Calculated properties

Calculations on the complex of substitutional Ru_Al with off-centre F_Al in cubic aluminium (Al) in #225 (108-site supercell, 3.37 Å apart, on lattice sites 3.99 Å apart, sharing 2 host neighbours, F beside 3 Al) with RPBE on rescaled r2SCAN geometries (remark: the same calculation in r2SCAN missed its lab check on indium's pairs in Cu and Ag; takes r2SCAN's k-mesh correction, which is too large for this functional; may include binding to the vacancy beside F; may not be converged with the k-mesh) yield a binding energy (positive if they attract) of 0.186 eV.
With r2SCAN-D4//ωB97X-D3(BJ), we obtain for the gas-phase reaction RhCl3 + HCOOH → Rh(HCOO)Cl2 + HCl (remark: the same calculation in ωB97M-V missed its lab check on activation energies; a ground state's spin is unsure) an activation enthalpy at 298 K (from separated reactants, singlet path) of -31.7 kJ/mol.
With r2SCAN+rVV10, we obtain for 1,2,4-triazole adsorbed on hydroxylated anatase TiO2(001), with 4.7 terminal OH per nm² (coverage 0.78 per nm², intact) (remark: the real surface's reconstruction is left out) a shortest bond from adsorbate N to surface Ti of 2.22 Å, a shortest hydrogen bond (N-H···O, from the adsorbate's H to the acceptor) of 1.80 Å, a largest change in N-H bond length on adsorption of 0.024 Å, a largest change in C-N bond length on adsorption of -0.018 Å and a largest change in N-N bond length on adsorption of 0.003 Å.
Calculations on antisite Ga on the N sublattice (Ga_N) in wurtzite gallium(III) nitride (charge +4, atom: Ga with 4 N at 2.12 to 2.70 Å and 3 Ga at 2.43 to 2.52 Å, part of the defect) with r2SCAN ΔSCF (remark: such values missed their lab check, which had only other elements) yield a core-level Ga 2p binding-energy shift (relative to the perfect crystal) of 2.99 eV, an initial-state part of the Ga 2p shift (relative to the perfect crystal) of 3.54 eV and a final-state (screening) part of the Ga 2p shift (relative to the perfect crystal) of -0.55 eV.
With harmonic transition-state theory on optB88-vdW//rev-vdW-DF2, we obtain for the reaction (Cp)* → cyclo[CCHCHCHCH]* + H* on Si-terminated NbSi2(10-12) (remark: the same calculation in rev-vdW-DF2 missed its lab check on barriers; the surface itself rearranges) a log10 of the backward rate constant in s⁻¹ (300 °C, per site at unit coverages) of 2.2.
Calculations on one O atom captured by the Ti monovacancy in hexagonal Ti2AlC in #194 with PBEsol on rescaled r2SCAN geometries (remark: not checked against measurements; the lone vacancy reconstructs, with one Al atom moved from its own site to a site of Ti) yield a log10 of the vacancies per host atom needed to trap half of the O (100 °C) of -8.8, a log10 of the vacancies per host atom needed to trap half of the O (400 °C) of -5.2 and a log10 of the vacancies per host atom needed to trap half of the O (800 °C) of -3.5.
With RPBE, we obtain for Co_4 cluster on the clean Ti-terminated TiN(111) surface (lowest form found, unreacted with the surface) (remark: the same calculation in r2SCAN+rVV10 missed its lab check; the slab's magnetism may be an artefact) a binding energy per atom against isolated adatoms (positive if bound) of 0.14 eV, an energy to detach one atom as an isolated adatom of 0.25 eV, an energy per atom relative to the bulk metal of 0.25 eV, a binding energy per atom against free atoms (positive if bound) of 4.10 eV and an energy to split into adsorbed clusters of 2 and 2 atoms of 0.39 eV.
With ωB97M-V//ωB97X-D3(BJ), we obtain for the gas-phase dissociative ionization e⁻ + MoCl4(NEt2) → MoCl3(NEt2) + Cl⁺ + 2 e⁻ (remark: not checked against measurements) a thermochemical threshold energy at 0 K of 15.22 eV.
Calculations on boron-doped GaN, hexagonal BN-like polymorph with planarity enforced, 4.17% cation-site doping (clamped to the wurtzite phase's (0001) plane at +3% biaxial strain, one quasi-random Ga46B2N48 cell) with LDA (remark: not checked against measurements) yield a lattice constant a of 3.220 Å and a lattice constant c of 4.825 Å.
With LAK + Landauer transport, we obtain for the heterostructure of two (110)-oriented body-centered cubic tungsten leads separated by 4 atomic planes of (001)-oriented TiN in the rock-salt structure (listed from the bottom up, matched at 15:12:15 surface cells, strained by up to 2.2%, each crystal's close-packed rows turned from the last one's by 8° then 8°) (remark: the same calculation in r2SCAN missed its lab check on sharp joins of pure metals; an idealized interface) a specific resistance of 2.87 fΩ m², a mean electron reflection probability of 66.6 % and a Landauer conductance per area of 0.2319 ×10¹⁵ S/m².
Calculations on the gas-phase ion-pair formation e⁻ + SiI(OMe)3 → Si(OMe)3⁺ + I⁻ + e⁻ with B2GP-PLYP-D3(BJ)//ωB97X-D3(BJ) (remark: not checked against measurements) yield a thermochemical threshold energy at 0 K of 6.66 eV.
Calculations on the band of the symmetric N-H stretch of NH2 bonded to N and Ru (one mode per cell) at the reacting site after the step N2H4 → NHNH2* + H* (N2H4 dissociates at a bond to H) on bare Ru(0001) (1.0 nm² cell) with rev-vdW-DF2 (remark: not checked against measurements; the product may have lower forms) yield an infrared intensity (per cell, field normal to the surface) of 1.0 km/mol.
With r²SCAN, we obtain for an O atom (bonded to 2 In and 1 Ga; 2.83 Å from the defect) at an O vacancy holding one H (charge -1; as H on metal; the missing O was bonded to 2 In and 2 Zn; nearest metals Zn at 2.1 Å, In at 2.2 Å, In at 2.3 Å, Zn at 2.3 Å and Ga at 3.4 Å) in amorphous InGaZnO4 of low density (5.24 g/cm³) (remark: such values missed their lab check; a learned potential made the glass; it may ionize in a larger cell; metals trap two of the electrons, and in HSE06 such forms are almost never as stable as charge +1) a quadrupole coupling C_Q of ¹⁷O of 5.21 MHz and a field-gradient asymmetry η of 0.10.
Calculations on the (401) surface of RuAl in Pm-3m (unreconstructed, vicinal to Al-ended (100), second lowest-energy edge termination in PBEsol at midway chemical potentials, whose least coordinated atom is Al with 8 neighbours, with 0.5 fewer Al atoms per period than the crystal and its terraces would have) with PBEsol (remark: not checked against measurements) yield a surface energy (chemical potentials midway between the pure elements' limits) of 1.84 J/m².
With LDA, we obtain for wurtzite Al0.83Sc0.17N doped with 8.33% La on the cation sites (stress-free, one quasi-random Al36Sc8La4N48 cell, single domain) (remark: not checked against measurements) an elastic constant C11 of 281 GPa, an elastic constant C12 of 147 GPa, an elastic constant C13 of 121 GPa, an elastic constant C33 of 242 GPa and an elastic constant C44 of 81 GPa.
With ωB97M-V without VV10//ωB97X-D3(BJ), we obtain for gaseous RuCl3 (name: ruthenium trichloride) (remark: not checked against measurements) a mean static electronic polarizability of 12.8 Å³.